- amorphous Ga-Zn oxide (Ga:Zn = 1:2), O atom (bonded to 2 Ga and 1 Zn at 1.88 to 2.03 Å), defect-free, quenched sample 2: LAK on r2SCAN geometries (remark: such values missed their lab check; a learned potential made the glass) ¹⁷O quadrupolar coupling constant C_Q 5.42 MHz
- otherwise H-covered 4H-SiC(000-1), reaction CH3Cl(g) → CH3* + Cl* (dissociative adsorption) at two neighbouring top atoms (bare C and bare C), 0.98 nm² cell: r2SCAN+rVV10 interatomic distance of the newly created C-C bond in the reaction product 1.55 Å, formed Cl-C bond length in the final state (FS) 1.84 Å
- extra Si atom adsorbed on the terminating Si/Ti layer of FeB-type TiSi(101), ideal surface with the energetically preferred termination: GGA-PBEsol (remark: not checked against measurements) effective formation energy (stoichiometric bulk reference, 300 °C) 0.28 eV
- the gas-phase dissociative electron attachment e⁻ + C2H3F → CH2=CF + H⁻, parent molecule: fluoroethylene: PBE0-D3(BJ)//ωB97X-D3(BJ) (remark: not checked against measurements) 0 K thermochemical limit for the reaction 4.03 eV